The reaction Ru(PhEt)(Et-chd) → Ru(PhEt)* + Et-chd (with further changes of bonds; Ru(PhEt)(Et-chd) = (1-ethyl-1,4-cyclohexadiene)(ethylbenzene)ruthenium) on 4H-SiC(0001) with 1 ML of OH (one atop each surface Si) (0.98 nm² of surface per supercell) was studied in ωB97M-V//r²SCAN+rVV10 (remark: not checked against measurements; on the hexagonally stacked one of this polytype's two terraces), where its reaction energy from the separated reactants to the separated products, with the surface annealed equals 1.40 eV.

Within rev-vdW-DF2//r²SCAN+rVV10, the reaction [C12H28NSi]* + Mo(CO)6 → [C12H28NSi]Mo(CO)5* + CO at a full inhibitor layer of (dimethylamino)dimethyl(octyl)silane (bound by SiMe2(nOct)(NMe2) → SiC12H28N* + ½ H2; 2.6 per nm²) on clean Mo(110) surface (1.54 nm² of surface per supercell) (remark: not checked against measurements) is found to have a ΔE_r for forming the adsorbed products from the non-interacting reactants of 0.38 eV and a ΔE_rxn (separated reactants → separated products) of 0.53 eV.

Within r²SCAN+rVV10, the reaction C5H7N2* + H2 → IMe + H* at a full inhibitor layer of 1,3-dimethylimidazol-2-ylidene (bound by IMe → C5H7N2* + ½ H2; 3.4 per nm²) on TiN (100), bare (1.78 nm² of surface per supercell) (remark: this method missed its lab check on layers' densities and losses) is found to have a ΔE_r for forming the adsorbed products from the non-interacting reactants of 0.13 eV, a ΔE_rxn (separated reactants → separated products) of 1.91 eV and a desorption energy E_des of the gas-phase product of 1.78 eV.

Within optB88-vdW//r²SCAN+rVV10, the reaction [C4H7O]* + Mo(cht)(CO)3 → [C4H7O]Mo(cht)(CO)2* + CO (Mo(cht)(CO)3 = tricarbonyl(cycloheptatriene)molybdenum) at a full inhibitor layer of butanal (bound by butanal → C4H7O* + ½ H2; 4.0 per nm²) on clean W(110) surface (1.48 nm² of surface per supercell) (remark: not checked against measurements) is found to have a ΔE_r for forming the adsorbed products from the non-interacting reactants of 1.22 eV.

Within r²SCAN+rVV10, the reaction Ru(PhEt)(Et-chd) → Ru(PhEt)* + Et-chd* (Ru(PhEt)(Et-chd) = (1-ethyl-1,4-cyclohexadiene)(ethylbenzene)ruthenium) at a full inhibitor layer of acetylacetone (enol) (bound by Hacac → C5H7O2* + ½ H2; 2.7 per nm²) on clean Cu(111) surface (1.48 nm² of surface per supercell) (remark: not checked against measurements; the inhibitors move aside, over an unknown barrier) is found to have a ΔE_r for forming the adsorbed products from the non-interacting reactants of -0.56 eV.

Within rev-vdW-DF2//r²SCAN+rVV10, the reaction Si-H* + GeCl4 → Si-Cl* + GeHCl3 on Si0.5Ge0.5(100)-(2×1):H (1 H per dimer atom) (1.22 nm² of surface per supercell) (remark: not checked against measurements; one random arrangement of the alloy) is found to have a ΔE_r for forming the adsorbed products from the non-interacting reactants of -0.68 eV, a ΔE_rxn (separated reactants → separated products) of -0.43 eV and a desorption energy E_des of the gas-phase product of 0.25 eV.

Within RPBE//r²SCAN+rVV10, the reaction Ru(tmm)(CO)3 → Ru(tmm)(CO)2* + CO* (Ru(tmm)(CO)3 = tricarbonyl(trimethylenemethane)ruthenium) on TiC (100), bare (1.21 nm² of surface per supercell) (remark: not checked against measurements) is found to have an energy of the adsorbed products relative to the separated reactants, with surface annealing of 1.18 eV.

The reaction O-H* + Mo(NtBu)2(NMe2)2 → O-Mo(NtBu)2(NMe2)* + HNMe2 (Mo(NtBu)2(NMe2)2 = bis(tert-butylimido)bis(dimethylamido)molybdenum) on OH-terminated disordered RuO2 layer on Ru(0001) at 3.8 OH/nm², modelling native ruthenium oxide (1.57 nm² of surface per supercell) was studied in optB88-vdW//r²SCAN+rVV10 (remark: not checked against measurements; its electronic state is in doubt; one patch of a glass that a learned potential made), where its ΔE_r for forming the adsorbed products from the non-interacting reactants equals -2.91 eV, its ΔE_rxn (separated reactants → separated products) equals -2.19 eV and its desorption energy E_des of the gas-phase product equals 0.72 eV.

Within r²SCAN+rVV10, the reaction C2H3O2* → CH3* + CO2 at a full inhibitor layer of acetic acid (bound by AcOH → C2H3O2* + ½ H2; 5.2 per nm²) on bare cubic TaN(100), distorted (1.54 nm² cell) (remark: this method missed its lab check on layers' densities and losses; the ideal slab's distortion is peculiar to this cell) is found to have an energy change of reaction, with the products still adsorbed of 2.14 eV.

Within ωB97M-V//r²SCAN+rVV10, the reaction Hf(NMe2)4 → HfC8H24N4(H)* (in which the surface's O-H bond parts, with what it took from the surface in brackets; Hf(NMe2)4 = tetrakis(dimethylamido)hafnium) at a full inhibitor layer of CF3C2H4SH (bound by CF3C2H4SH + OH* → C3H4SF3* + H2O; 3.3 per nm²) on amorphous HfO2 with 6.7 OH per nm² (1.19 nm² cell) (remark: not checked against measurements; one patch of a glass that a learned potential made) is found to have a ΔE_r for forming the adsorbed products from the non-interacting reactants of -1.65 eV.

The reaction [C7H8N]* + Ru(tmm)(CO)3 → [C7H8N]Ru(tmm)(CO)2* + CO (Ru(tmm)(CO)3 = tricarbonyl(trimethylenemethane)ruthenium) at a full inhibitor layer of p-toluidine (bound by toluidine → C7H8N* + ½ H2; 1.9 per nm²) on clean Ru(0001) surface (1.57 nm² of surface per supercell) was studied in r²SCAN+rVV10 (remark: not checked against measurements), where its ΔE_r for forming the adsorbed products from the non-interacting reactants equals 0.41 eV and its ΔE_rxn (separated reactants → separated products) equals 0.63 eV.

Within optB88-vdW//r²SCAN+rVV10, the reaction Si3H8 → SiH(SiH3)2* + H* (opening one of the surface's Si-Si bonds) on hydrogen-terminated silicon (110) surface with one H atom on each topmost Si (1.25 nm² of surface per supercell) (remark: not checked against measurements) is found to have a ΔE_r for forming the adsorbed products from the non-interacting reactants of 0.59 eV.

Within ωB97M-V//r²SCAN+rVV10, the reaction O-[C3H9Si]* + Co(iPr-amd)2 → O-Co(iPr-amd)* + [C3H9Si]iPr-amd (Co(iPr-amd)2 = bis(N,N'-diisopropylacetamidinato)cobalt) at a full inhibitor layer of (dimethylamino)trimethylsilane (bound by SiMe3(NMe2) + H* → SiC3H9* + C2H7N; 2.8 per nm²), less one molecule per cell, on amorphous SiO2 with 4.1×10¹⁴ OH/cm² (1.45 nm² of surface per supercell) (remark: not checked against measurements; one patch of a glass that a learned potential made; the slab has a lower form) is found to have a ΔE_r for forming the adsorbed products from the non-interacting reactants of 1.15 eV.

The reaction [C4H9S]* + MoO2Cl2 → Cl* + [C4H9S]MoO2Cl* at a full inhibitor layer of butanethiol (bound by BuSH + OH* → C4H9S* + H2O; 3.0 per nm²) on hydroxylated monoclinic ZrO2 (-111) surface with a bridging OH density of 4.5 nm⁻² (1.33 nm² of surface per supercell) was studied in ωB97M-V//r²SCAN+rVV10 (remark: not checked against measurements), where its ΔE_rxn (separated reactants → separated products) equals 0.17 eV.

The reaction C4H7O* + H2O → butanal + OH* at a full inhibitor layer of butanal (bound by butanal → C4H7O* + ½ H2; 6.1 per nm²) on clean Co(0001) surface (1.47 nm² of surface per supercell) was studied in rev-vdW-DF2//r²SCAN+rVV10 (remark: r2SCAN+rVV10 missed its lab check on layers' densities and losses), where its ΔE_r for forming the adsorbed products from the non-interacting reactants equals 0.81 eV and its reaction energy from the separated reactants to the separated products, with the surface annealed equals 0.40 eV.

The reaction [C4H9S]* + MoCl5 → Cl* + [C4H9S]MoCl4 at a full inhibitor layer of butanethiol (bound by BuSH + OH* → C4H9S* + H2O; 5.8 per nm²), less one molecule per cell, on hydroxylated hexagonal La2O3(0001), with 10.0 OH per nm² (1.20 nm² cell) was studied in rev-vdW-DF2//r²SCAN+rVV10 (remark: not checked against measurements; other bonds change too; the slab has a lower form; the surface has many forms, and lower ones may exist), where its ΔE_rxn (separated reactants → separated products) equals -0.74 eV.